DFT results

Cr on the Al site in zinc-blende aluminum phosphide (1 × 10^20 defects per cm^3, each with charge +1 and 2 unpaired electrons, no phonon scattering by free carriers) was studied in HSE06 (partly with r2SCAN force constants) + T-matrix and Boltzmann transport (remark: the same calculation in r2SCAN missed its lab check on dopants that give free carriers; the defect's scattering is probably a little low; leaves out scattering by the defect's spin or reorientation), where its mean phonon-defect scattering rate (1 THz) equals 0.094 ns⁻¹, its mean phonon-defect scattering rate (1.5 THz) equals 0.52 ns⁻¹, its mean phonon-defect scattering rate (2 THz) equals 1.9 ns⁻¹, its mean phonon-defect scattering rate (3 THz) equals 33 ns⁻¹, its mean phonon-defect scattering rate (4 THz) equals 82 ns⁻¹ and its mean phonon-defect scattering rate (6 THz) equals 64 ns⁻¹.

Within HSE06 (partly with r2SCAN force constants) + T-matrix and Boltzmann transport, Be on In's site in ZnInGaO4 (R3m) (ordered model, charge -1, Be relaxed off the site, no free-carrier scattering, 1e20 defects/cm³) (remark: the same calculation in r2SCAN missed its lab check on dopants that give free carriers; the defect's scattering is probably a little low; the real, disordered material conducts heat much less well) is found to have a mean phonon-defect scattering rate (1.5 THz) of 2.4 ns⁻¹.

A substitutional Ba impurity in diamond cubic silicon (Fd-3m) (1×10²⁰ defects per cm³ in the +1 charge state, 1 unpaired spin each, Ba displaced from the lattice site, without phonon-carrier scattering) was studied in HSE06 (partly with r2SCAN force constants) + T-matrix and Boltzmann transport (remark: the same calculation in r2SCAN missed its lab check on dopants that give free carriers; leaves out scattering by the defect's spin or reorientation; from a small supercell, whose images affect the defect strongly; rough, as an atom is too loosely held to be harmonic), where its mean phonon-defect scattering rate (1 THz) equals 1.9 ns⁻¹, its mean phonon-defect scattering rate (1.5 THz) equals 250 ns⁻¹, its mean phonon-defect scattering rate (2 THz) equals 260 ns⁻¹, its mean phonon-defect scattering rate (3 THz) equals 110 ns⁻¹, its mean phonon-defect scattering rate (4 THz) equals 200 ns⁻¹ and its mean phonon-defect scattering rate (6 THz) equals 200 ns⁻¹.

Within HSE06 (partly with r2SCAN force constants) + T-matrix and Boltzmann transport, Ag on Ge's site in zinc-blende GeSi (F-43m) (ordered model, charge -1, no free-carrier scattering, 1e20 defects/cm³) (remark: the same calculation in r2SCAN missed its lab check on dopants that give free carriers; rough, as its electronic state depends on the k-points; the real, disordered material conducts heat much less well; the force constants are rough) is found to have a mean phonon-defect scattering rate (0.5 THz) of 0.17 ns⁻¹, a mean phonon-defect scattering rate (1 THz) of 4.2 ns⁻¹, a mean phonon-defect scattering rate (1.5 THz) of 78 ns⁻¹, a mean phonon-defect scattering rate (2 THz) of 230 ns⁻¹, a mean phonon-defect scattering rate (3 THz) of 110 ns⁻¹ and a mean phonon-defect scattering rate (4 THz) of 82 ns⁻¹.

Within PBEsol (partly with r2SCAN force constants) + T-matrix and Boltzmann transport, P on the O site in rutile tin dioxide (1E20 defects/cm3 of charge +3, P shifted off its lattice site (interstitial-like, adjacent vacancy), phonon scattering by carriers not included) (remark: the same calculation in r2SCAN missed its lab check on dopants that give free carriers; the defect's scattering is probably a little low) is found to have a mean phonon-defect scattering rate (1.5 THz) of 74 ns⁻¹, a mean phonon-defect scattering rate (2 THz) of 200 ns⁻¹, a mean phonon-defect scattering rate (3 THz) of 160 ns⁻¹, a mean phonon-defect scattering rate (4 THz) of 200 ns⁻¹, a mean phonon-defect scattering rate (6 THz) of 170 ns⁻¹ and a mean phonon-defect scattering rate (8 THz) of 190 ns⁻¹.

Within HSE06 (partly with r2SCAN force constants) + T-matrix and Boltzmann transport, In on the Zn site in cubic zinc selenide (+1 charge state, 1 × 10²⁰ defects per cm³, excluding phonon scattering by free carriers) (remark: the same calculation in r2SCAN missed its lab check on dopants that give free carriers; the defect's scattering is probably a little low) is found to have a mean phonon-defect scattering rate (0.5 THz) of 0.019 ns⁻¹, a mean phonon-defect scattering rate (1 THz) of 0.52 ns⁻¹, a mean phonon-defect scattering rate (1.5 THz) of 7.6 ns⁻¹, a mean phonon-defect scattering rate (2 THz) of 32 ns⁻¹ and a mean phonon-defect scattering rate (3 THz) of 11 ns⁻¹.

Within PBEsol (partly with r2SCAN force constants) + T-matrix and Boltzmann transport, S on the O site in sapphire (alumina) (1E20 defects/cm3 of charge +4, S shifted off its lattice site (interstitial-like, adjacent vacancy), phonon scattering by carriers not included) (remark: the same calculation in r2SCAN missed its lab check on dopants that give free carriers; the defect's scattering is probably a little low) is found to have a mean phonon-defect scattering rate (2 THz) of 4.9 ns⁻¹, a mean phonon-defect scattering rate (3 THz) of 37 ns⁻¹, a mean phonon-defect scattering rate (4 THz) of 140 ns⁻¹, a mean phonon-defect scattering rate (6 THz) of 320 ns⁻¹, a mean phonon-defect scattering rate (8 THz) of 300 ns⁻¹ and a mean phonon-defect scattering rate (12 THz) of 290 ns⁻¹.

As on the O site in wurtzite beryllium oxide (neutral charge state, 1 unpaired electron, defect concentration 1 × 10²⁰ cm⁻³) was studied in r2SCAN + T-matrix and Boltzmann transport (remark: this method missed its lab check; leaves out scattering by the defect's spin or reorientation), where its mean phonon-defect scattering rate (3 THz) equals 22 ns⁻¹, its mean phonon-defect scattering rate (4 THz) equals 220 ns⁻¹, its mean phonon-defect scattering rate (6 THz) equals 330 ns⁻¹, its mean phonon-defect scattering rate (8 THz) equals 210 ns⁻¹, its mean phonon-defect scattering rate (12 THz) equals 160 ns⁻¹ and its mean phonon-defect scattering rate (16 THz) equals 190 ns⁻¹.

Be on C's site in C (Fd-3m) (charge +1, 3 unpaired electrons, no free-carrier scattering, 1e20 defects/cm³) was studied in HSE06 (partly with r2SCAN force constants) + T-matrix and Boltzmann transport (remark: the same calculation in r2SCAN missed its lab check on dopants that give free carriers; leaves out scattering by the defect's spin or reorientation; from a small supercell, whose images affect the defect strongly), where its mean phonon-defect scattering rate (4 THz) equals 0.24 ns⁻¹, its mean phonon-defect scattering rate (6 THz) equals 1.3 ns⁻¹, its mean phonon-defect scattering rate (8 THz) equals 4.3 ns⁻¹, its mean phonon-defect scattering rate (12 THz) equals 34 ns⁻¹, its mean phonon-defect scattering rate (16 THz) equals 170 ns⁻¹ and its mean phonon-defect scattering rate (24 THz) equals 99 ns⁻¹.

Within HSE06 (partly with r2SCAN force constants) + T-matrix and Boltzmann transport, Fe on the B site in boron nitride (F-43m) (1 × 10^20 defects per cm^3, each with charge -2 and 3 unpaired electrons, no phonon scattering by free carriers) (remark: the same calculation in r2SCAN missed its lab check on dopants that give free carriers; the defect's scattering is probably a little low; leaves out scattering by the defect's spin or reorientation; from a small supercell, whose images affect the defect strongly) is found to have a mean phonon-defect scattering rate (3 THz) of 0.60 ns⁻¹, a mean phonon-defect scattering rate (4 THz) of 2.8 ns⁻¹, a mean phonon-defect scattering rate (6 THz) of 130 ns⁻¹, a mean phonon-defect scattering rate (8 THz) of 210 ns⁻¹, a mean phonon-defect scattering rate (12 THz) of 84 ns⁻¹ and a mean phonon-defect scattering rate (16 THz) of 150 ns⁻¹.

Within HSE06 (partly with r2SCAN force constants) + T-matrix and Boltzmann transport, Mn on the Ga site in monoclinic gallium oxide (Ga octahedral site, q=+1, 3 unpaired spins, no phonon scattering by free carriers, 1E20 cm-3) (remark: the same calculation in r2SCAN missed its lab check on dopants that give free carriers; the defect's scattering is probably a little low; leaves out scattering by the defect's spin or reorientation) is found to have a mean phonon-defect scattering rate (1.5 THz) of 0.35 ns⁻¹, a mean phonon-defect scattering rate (2 THz) of 1.7 ns⁻¹, a mean phonon-defect scattering rate (3 THz) of 8.0 ns⁻¹, a mean phonon-defect scattering rate (4 THz) of 32 ns⁻¹ and a mean phonon-defect scattering rate (6 THz) of 40 ns⁻¹.

Interstitial Si in bixbyite In2O3 (Ia-3) (charge +4, no free-carrier scattering, 1e20 defects/cm³) was studied in HSE06 (partly with r2SCAN force constants) + T-matrix and Boltzmann transport (remark: the same calculation in r2SCAN missed its lab check on dopants that give free carriers; the defect's scattering is probably a little low), where its mean phonon-defect scattering rate (0.5 THz) equals 0.37 ns⁻¹, its mean phonon-defect scattering rate (1 THz) equals 7.9 ns⁻¹, its mean phonon-defect scattering rate (1.5 THz) equals 60 ns⁻¹, its mean phonon-defect scattering rate (2 THz) equals 130 ns⁻¹, its mean phonon-defect scattering rate (3 THz) equals 190 ns⁻¹ and its mean phonon-defect scattering rate (4 THz) equals 170 ns⁻¹.

Si on In's site in wurtzite InN (P63mc) (charge +1, no free-carrier scattering, 1e20 defects/cm³) was studied in PBEsol (partly with r2SCAN force constants) + T-matrix and Boltzmann transport (remark: the same calculation in r2SCAN missed its lab check on dopants that give free carriers; the defect's scattering is probably a little low; the host's gap nearly or wholly closes in this functional), where its mean phonon-defect scattering rate (0.5 THz) equals 0.025 ns⁻¹, its mean phonon-defect scattering rate (1 THz) equals 0.39 ns⁻¹, its mean phonon-defect scattering rate (1.5 THz) equals 2.0 ns⁻¹, its mean phonon-defect scattering rate (2 THz) equals 6.6 ns⁻¹, its mean phonon-defect scattering rate (3 THz) equals 39 ns⁻¹ and its mean phonon-defect scattering rate (4 THz) equals 62 ns⁻¹.

Within r2SCAN + T-matrix and Boltzmann transport, the Co interstitial in cubic boron arsenide (1 × 10^20 defects per cm^3, each with charge +1 and 2 unpaired electrons, no phonon scattering by free carriers) (remark: this method missed its lab check on dopants that give free carriers; leaves out scattering by the defect's spin or reorientation) is found to have a mean phonon-defect scattering rate (1.5 THz) of 0.22 ns⁻¹, a mean phonon-defect scattering rate (2 THz) of 0.83 ns⁻¹, a mean phonon-defect scattering rate (3 THz) of 7.2 ns⁻¹, a mean phonon-defect scattering rate (4 THz) of 72 ns⁻¹, a mean phonon-defect scattering rate (6 THz) of 85 ns⁻¹ and a mean phonon-defect scattering rate (8 THz) of 45 ns⁻¹.

Pt on Zn's site in wurtzite ZnO (P63mc) (neutral, 2 unpaired electrons, Pt relaxed off the site, 1e20 defects/cm³) was studied in r2SCAN + T-matrix and Boltzmann transport (remark: this method missed its lab check; leaves out scattering by the defect's spin or reorientation; the longest shear waves are probably too slow; rough, as an atom is too loosely held to be harmonic), where its mean phonon-defect scattering rate (0.5 THz) equals 7.3 ns⁻¹ and its mean phonon-defect scattering rate (1 THz) equals 17 ns⁻¹.

Within PBEsol (partly with r2SCAN force constants) + T-matrix and Boltzmann transport, Br on As's site in zinc-blende InAs (F-43m) (charge +2, no free-carrier scattering, 1e20 defects/cm³) (remark: the same calculation in r2SCAN missed its lab check on dopants that give free carriers; the defect's scattering is probably a little low; the host's gap nearly or wholly closes in this functional) is found to have a mean phonon-defect scattering rate (0.5 THz) of 0.20 ns⁻¹, a mean phonon-defect scattering rate (1 THz) of 9.7 ns⁻¹, a mean phonon-defect scattering rate (1.5 THz) of 44 ns⁻¹ and a mean phonon-defect scattering rate (2 THz) of 27 ns⁻¹.

Si on the N site in 2H-aluminum nitride (1 × 10^20 defects per cm^3, each with charge +1 and 2 unpaired electrons, no phonon scattering by free carriers) was studied in PBEsol (partly with r2SCAN force constants) + T-matrix and Boltzmann transport (remark: the same calculation in r2SCAN missed its lab check on dopants that give free carriers; the defect's scattering is probably a little low; leaves out scattering by the defect's spin or reorientation; from a small supercell, whose images affect the defect strongly; sensitive to a small gap between the defect's levels), where its mean phonon-defect scattering rate (2 THz) equals 80 ns⁻¹, its mean phonon-defect scattering rate (3 THz) equals 300 ns⁻¹, its mean phonon-defect scattering rate (4 THz) equals 360 ns⁻¹, its mean phonon-defect scattering rate (6 THz) equals 180 ns⁻¹, its mean phonon-defect scattering rate (8 THz) equals 190 ns⁻¹ and its mean phonon-defect scattering rate (12 THz) equals 170 ns⁻¹.

Within r2SCAN + T-matrix and Boltzmann transport, As on the O site in monoclinic hafnium oxide (P21/c) (O_3c site, defect charge +5, As relaxed to an interstitial-like position next to the vacated site, n_def = 1×10²⁰ cm⁻³, without scattering by free carriers) (remark: this method missed its lab check on dopants that give free carriers; the defect's scattering is probably a little low; the host's anharmonic force constants fit less well than usual) is found to have a mean phonon-defect scattering rate (1.5 THz) of 27 ns⁻¹, a mean phonon-defect scattering rate (2 THz) of 99 ns⁻¹, a mean phonon-defect scattering rate (3 THz) of 140 ns⁻¹, a mean phonon-defect scattering rate (4 THz) of 160 ns⁻¹, a mean phonon-defect scattering rate (6 THz) of 190 ns⁻¹ and a mean phonon-defect scattering rate (8 THz) of 200 ns⁻¹.

The Ta interstitial in cubic boron phosphide (+1 charge state, 1 × 10²⁰ defects per cm³, excluding phonon scattering by free carriers) was studied in r2SCAN + T-matrix and Boltzmann transport (remark: this method missed its lab check on dopants that give free carriers), where its mean phonon-defect scattering rate (1.5 THz) equals 2.6 ns⁻¹, its mean phonon-defect scattering rate (2 THz) equals 11 ns⁻¹, its mean phonon-defect scattering rate (3 THz) equals 190 ns⁻¹, its mean phonon-defect scattering rate (4 THz) equals 610 ns⁻¹, its mean phonon-defect scattering rate (6 THz) equals 220 ns⁻¹ and its mean phonon-defect scattering rate (8 THz) equals 260 ns⁻¹.